{"formula": "Y4Mg5Ca", "sg": "P4/mmm", "case": "neutral vacancy on the Y sublattice (8-fold site), simulation box of 40 atoms", "xc": "DFT-HSE06", "density of states within about 0.4 eV of the Fermi energy [states/eV per atom]": 0.783}
{"formula": "AuPt5Ca6", "sg": "Immm", "xc": "DFT-HSE06", "density of states within about 0.4 eV of the Fermi energy [states/eV per atom]": 0.185}
{"formula": "Sn4Sb3Te", "sg": "Cmmm", "xc": "DFT (LDA)", "density of states within about 0.4 eV of the Fermi energy [states/eV per atom]": 0.458}
{"formula": "Zr4NiCu", "sg": "P4/mcc", "case": "neutral Cu vacancy, 24-atom cell", "xc": "DFT-HSE06", "density of states within about 0.4 eV of the Fermi energy [states/eV per atom]": 0.864}
{"formula": "Sn4AuAg9", "sg": "P-1", "case": "two solute atoms near each other", "xc": "DFT-r2SCAN", "density of states within about 0.4 eV of the Fermi energy [states/eV per atom]": 0.296, "pair interaction energy E_int (negative values indicate attraction) [eV]": 0.046}
{"formula": "Co2YP2", "sg": "P-3m1", "case": "neutral vacancy on the Co sublattice, simulation box of 30 atoms", "xc": "DFT-PBEsol", "density of states within about 0.4 eV of the Fermi energy [states/eV per atom]": 0.665}
{"formula": "Ni3PdGeSi3", "sg": "Pm", "case": "neutral vacancy on the Ge sublattice, simulation box of 32 atoms", "xc": "GAM", "density of states within about 0.4 eV of the Fermi energy [states/eV per atom]": 0.321}
{"formula": "MoNbS3Se", "sg": "P1", "case": "Cl on the Se site, 1/6 substitution", "xc": "DFT-r2SCAN", "density of states within about 0.4 eV of the Fermi energy [states/eV per atom]": 0.451}
{"formula": "Ni3IrSc2", "sg": "R-3m", "case": "Mn on the Sc site, 1/8 substitution", "xc": "DFT-PBEsol", "density of states within about 0.4 eV of the Fermi energy [states/eV per atom]": 0.891, "spin polarization near the Fermi level [%]": -6.61, "net spin magnetisation per cell [Bohr magnetons]": 4.698, "largest on-site spin moment [Bohr magnetons]": 3.776}
{"formula": "CuPt6Sb", "sg": "P4/mmm", "case": "Co on the Pt site (next to 4 Cu and 8 Pt), 1/24 substitution", "xc": "DFT-HSE06", "density of states within about 0.4 eV of the Fermi energy [states/eV per atom]": 0.435, "spin polarization near the Fermi level [%]": 3.48, "largest on-site spin moment [Bohr magnetons]": 2.522}
{"formula": "Al3La9N2", "sg": "P-3m1", "case": "Ga on the Al site (site 2 of 2), 1/6 substitution", "xc": "OFR2", "density of states within about 0.4 eV of the Fermi energy [states/eV per atom]": 0.885}
{"formula": "Nb4WCr3N4", "sg": "Amm2", "case": "neutral N vacancy (site 3 of 3), 24-atom cell", "xc": "DFT-PBEsol", "density of states within about 0.4 eV of the Fermi energy [states/eV per atom]": 0.447}
{"formula": "TaPd2", "sg": "Fmmm", "xc": "DFT-HSE06", "density of states within about 0.4 eV of the Fermi energy [states/eV per atom]": 0.334}
{"formula": "La2PdCu3Al4", "sg": "P-4m2", "case": "Si substituting for Al (site 1 of 3), 1 in 16", "xc": "DFT-HSE06", "density of states within about 0.4 eV of the Fermi energy [states/eV per atom]": 0.524}
{"formula": "W2CuZnS8", "sg": "C2", "xc": "BEEF-vdW", "density of states within about 0.4 eV of the Fermi energy [states/eV per atom]": 0.346}
{"formula": "TaTiGe", "sg": "I4/mmm", "case": "Nb on the Ta site, 1/10 substitution", "xc": "DFT (LDA)", "density of states within about 0.4 eV of the Fermi energy [states/eV per atom]": 0.636}
{"formula": "SnVMo2S8", "sg": "P3m1", "case": "Bi on the Mo site (site 1 of 2), 1/6 substitution", "xc": "vdW-DF-cx", "density of states within about 0.4 eV of the Fermi energy [states/eV per atom]": 0.303, "spin polarization near the Fermi level [%]": -16.60, "largest on-site spin moment [Bohr magnetons]": 0.856}
{"formula": "PtIrBaS6", "sg": "P312", "xc": "optB86b-vdW", "density of states within about 0.4 eV of the Fermi energy [states/eV per atom]": 0.802}
{"formula": "MnCu3LiSe4", "sg": "P-43m", "case": "neutral Cu on the Mn site, simulation box of 36 atoms", "xc": "DFT-PBEsol", "density of states within about 0.4 eV of the Fermi energy [states/eV per atom]": 0.558, "spin polarization near the Fermi level [%]": 39.87, "net spin magnetisation per cell [Bohr magnetons]": 7.151, "largest on-site spin moment [Bohr magnetons]": 2.861}
{"formula": "Rh3BaGe2", "sg": "P6/mmm", "case": "Al on the Ge site, 1/12 substitution", "xc": "DFT-r2SCAN", "density of states within about 0.4 eV of the Fermi energy [states/eV per atom]": 0.360}
{"formula": "AlAu4ScMg2", "sg": "R-3m", "case": "neutral Au on the Al site, simulation box of 32 atoms", "xc": "DFT-HSE06", "density of states within about 0.4 eV of the Fermi energy [states/eV per atom]": 0.337}
{"formula": "Pd12Sc3Sb", "sg": "P4/mmm", "case": "neutral vacancy on the Sc sublattice (site 1 of 2), simulation box of 32 atoms", "xc": "r²SCAN+SOC", "density of states within about 0.4 eV of the Fermi energy [states/eV per atom]": 0.618}
{"formula": "RhMoZr2", "sg": "P4/mmm", "case": "neutral Zr on the Rh site, simulation box of 32 atoms", "xc": "vdW-DF3-opt2", "density of states within about 0.4 eV of the Fermi energy [states/eV per atom]": 0.853}
{"formula": "Al2Ir2Fe2MnTi", "sg": "P-4m2", "case": "neutral Ir on the Fe site, simulation box of 32 atoms", "xc": "DFT-r2SCAN", "remark": "doubtful", "density of states within about 0.4 eV of the Fermi energy [states/eV per atom]": 0.492, "spin polarization near the Fermi level [%]": -16.82, "net spin magnetisation per cell [Bohr magnetons]": 26.53, "largest on-site spin moment [Bohr magnetons]": 3.606}
{"formula": "AlVZnO4", "sg": "Imma", "case": "neutral Al on the Zn site, simulation box of 28 atoms", "xc": "DFT-r2SCAN", "density of states within about 0.4 eV of the Fermi energy [states/eV per atom]": 0.203, "spin polarization near the Fermi level [%]": 100, "net spin magnetisation per cell [Bohr magnetons]": 9, "largest on-site spin moment [Bohr magnetons]": 1.855}
{"formula": "TiPt3Si6", "sg": "P3m1", "case": "neutral Pt interstitial, 30-atom cell", "xc": "r²SCAN+rVV10", "density of states within about 0.4 eV of the Fermi energy [states/eV per atom]": 0.321}
{"formula": "Zr3Hf2C2N3", "sg": "Cm", "case": "neutral vacancy on the N sublattice (site 3 of 3), simulation box of 30 atoms", "xc": "DFT-r2SCAN", "density of states within about 0.4 eV of the Fermi energy [states/eV per atom]": 0.215}
{"formula": "A15 V3Ge", "sg": "Pm-3n", "case": "Cr substituting for Ge, 1 in 8", "xc": "DFT-HSE06", "density of states within about 0.4 eV of the Fermi energy [states/eV per atom]": 0.788}
{"formula": "SnCuO2", "sg": "P4mm", "xc": "r²SCAN+D3(BJ)", "density of states within about 0.4 eV of the Fermi energy [states/eV per atom]": 0.395}
{"formula": "Ag4Cu", "sg": "I4/mmm", "xc": "DFT-PBEsol", "density of states within about 0.4 eV of the Fermi energy [states/eV per atom]": 0.254}
{"formula": "Bi2Rh3S2", "sg": "I213", "xc": "HSE12", "density of states within about 0.4 eV of the Fermi energy [states/eV per atom]": 0.370}
{"formula": "Pt4Ti3Si4", "sg": "C2/m", "case": "neutral vacancy on the Pt sublattice, simulation box of 33 atoms", "xc": "DFT-r2SCAN", "density of states within about 0.4 eV of the Fermi energy [states/eV per atom]": 0.503}